Calculated properties

| formula | case | functional | remark | nearest Al neighbor distance of the Ta solute [Å] | nearest Cu neighbor distance of the Ta solute [Å] | nearest O neighbor distance of the Ta solute [Å] | Ta solute Voronoi volume [Å3] |
|---|---|---|---|---|---|---|---|
| Ta_Cu at the Al-terminated θ-CuAl2(001)/O-terminated α-quartz SiO2(0001) coincidence interface | most stable site, one solute atom per 1.08 nm², matched at 3:5 surface cells, rotated by 15°, SiO2 strained by 3.5% and -0.4% | r²SCAN | an idealized interface, with no sites tried inside the SiO2; the partner has distorted | 2.65 | 2.77 | 3.45 | 17.9 |